DFT results

Calculations on hexagonal AlSrSi (space group No. 187) with r²SCAN yield an Al 3p PDOS per atom integrated over occupied states of 2.5, a barycentre of the filled part of the Al 3p band referenced to the Fermi energy of -3.19 eV, a Si 3p PDOS per atom integrated over occupied states of 3.5 and a barycentre of the filled part of the Si 3p band referenced to the Fermi energy of -2.97 eV. With r²SCAN, we obtain for orthorhombic Pt₆Ni₅V (space group No. 65) a V 3d PDOS per atom integrated over occupied states of 3.8, a barycentre of the filled part of the V 3d band referenced to the Fermi energy of -2.82 eV, a Ni 3d PDOS per atom integrated over occupied states of 8.7, a barycentre of the filled part of the Ni 3d band referenced to the Fermi energy of -2.02 eV, a Pt 5d PDOS per atom integrated over occupied states of 9.0 and a barycentre of the filled part of the Pt 5d band referenced to the Fermi energy of -3.97 eV. With r²SCAN, we obtain for orthorhombic Ag₂SrBa (space group No. 38) a Ba 5p PDOS per atom integrated over occupied states of 6.0, a barycentre of the filled part of the Ba 5p band referenced to the Fermi energy of -14.36 eV, an Ag 4d PDOS per atom integrated over occupied states of 9.9 and a barycentre of the filled part of the Ag 4d band referenced to the Fermi energy of -5.00 eV. With r2SCAN+rVV10, we obtain for CH4FMgNa3O7P2 (space group P21/m) an O 2p PDOS per atom integrated over occupied states of 5.1, a band center ε_2p − E_VBM of occupied O states of -2.27 eV, a F 2p PDOS per atom integrated over occupied states of 5.8 and a band center ε_2p − E_VBM of occupied F states of -2.76 eV. Calculations on RhPt9Sn2 (space group P4/mmm) with r²SCAN yield a Sn 5p PDOS per atom integrated over occupied states of 2.5 and a barycentre of the filled part of the Sn 5p band referenced to the Fermi energy of -5.36 eV. Calculations on tetragonal Ni₆GeSi (space group No. 123) with r²SCAN yield a Ni 3d PDOS per atom integrated over occupied states of 8.9, a barycentre of the filled part of the Ni 3d band referenced to the Fermi energy of -2.08 eV, a Ge 4s PDOS per atom integrated over occupied states of 1.5, a barycentre of the filled part of the Ge 4s band referenced to the Fermi energy of -10.17 eV, a Ge 4p PDOS per atom integrated over occupied states of 3.2 and a barycentre of the filled part of the Ge 4p band referenced to the Fermi energy of -4.92 eV. With r²SCAN, we obtain for Ca2MgAgN (space group P4/mmm) an Ag 4d PDOS per atom integrated over occupied states of 9.9, a barycentre of the filled part of the Ag 4d band referenced to the Fermi energy of -5.02 eV, a N 2p PDOS per atom integrated over occupied states of 4.9 and a barycentre of the filled part of the N 2p band referenced to the Fermi energy of -2.73 eV. Calculations on orthorhombic Pt₆Mg₅Sb (space group No. 71) with r²SCAN yield a Pt 5d PDOS per atom integrated over occupied states of 9.3, a barycentre of the filled part of the Pt 5d band referenced to the Fermi energy of -3.63 eV, a Sb 5s PDOS per atom integrated over occupied states of 1.7, a barycentre of the filled part of the Sb 5s band referenced to the Fermi energy of -10.60 eV, a Sb 5p PDOS per atom integrated over occupied states of 3.7 and a barycentre of the filled part of the Sb 5p band referenced to the Fermi energy of -5.12 eV. Calculations on cubic Fe₂Ba₃O₅Br₂ (space group No. 199) with r2SCAN+U yield a Br 4p PDOS per atom integrated over occupied states of 5.8 and a band center ε_4p − E_VBM of occupied Br states of -2.41 eV. With r2SCAN+rVV10, we obtain for monoclinic AgOCN (space group No. 11) an Ag 4d PDOS per atom integrated over occupied states of 9.8, a band center ε_4d − E_VBM of occupied Ag states of -2.47 eV, a C 2p PDOS per atom integrated over occupied states of 1.8, a band center ε_2p − E_VBM of occupied C states of -6.00 eV, an O 2p PDOS per atom integrated over occupied states of 4.6 and a band center ε_2p − E_VBM of occupied O states of -5.25 eV. With r2SCAN+rVV10, we obtain for monoclinic C₄H₁₄O₆P₂Sn (space group No. 14) a C 2p PDOS per atom integrated over occupied states of 3.3, a band center ε_2p − E_VBM of occupied C states of -3.39 eV, a P 3p PDOS per atom integrated over occupied states of 1.5, a band center ε_3p − E_VBM of occupied P states of -5.37 eV, an O 2p PDOS per atom integrated over occupied states of 5.0 and a band center ε_2p − E_VBM of occupied O states of -2.84 eV. With r2SCAN+rVV10, we obtain for Hg4Te3Se (space group Pmn21) a Hg 5d PDOS per atom integrated over occupied states of 10, a barycentre of the filled part of the Hg 5d band referenced to the Fermi energy of -7.02 eV, a Te 5s PDOS per atom integrated over occupied states of 1.9, a barycentre of the filled part of the Te 5s band referenced to the Fermi energy of -11.33 eV, a Te 5p PDOS per atom integrated over occupied states of 4.8 and a barycentre of the filled part of the Te 5p band referenced to the Fermi energy of -2.44 eV. Calculations on monoclinic Cr₂Ag₅F₁₂ (space group No. 12) with r2SCAN+U yield an Ag 4d PDOS per atom integrated over occupied states of 9.8, a band center ε_4d − E_VBM of occupied Ag states of -1.30 eV, a Cr 3d PDOS per atom integrated over occupied states of 3.9, a band center ε_3d − E_VBM of occupied Cr states of -3.41 eV, a F 2p PDOS per atom integrated over occupied states of 5.6 and a band center ε_2p − E_VBM of occupied F states of -4.61 eV. With r2SCAN+U, we obtain for tetragonal Mn₄Y₈Ba₅O₂₁ (space group No. 87) a Ba 5p PDOS per atom integrated over occupied states of 5.8, a band center ε_5p − E_VBM of occupied Ba states of -12.56 eV, an Y 4d PDOS per atom integrated over occupied states of 1.2, a band center ε_4d − E_VBM of occupied Y states of -3.96 eV, a Mn 3d PDOS per atom integrated over occupied states of 5.2 and a band center ε_3d − E_VBM of occupied Mn states of -3.00 eV. Calculations on triclinic HfIn₂HgBr₆ (space group No. 1) with r2SCAN+rVV10 yield a Br 4p PDOS per atom integrated over occupied states of 5.3 and a band center ε_4p − E_VBM of occupied Br states of -3.11 eV. With r²SCAN, we obtain for tetragonal In₂Ni₉V (space group No. 123) an In 5p PDOS per atom integrated over occupied states of 2.5 and a barycentre of the filled part of the In 5p band referenced to the Fermi energy of -4.06 eV.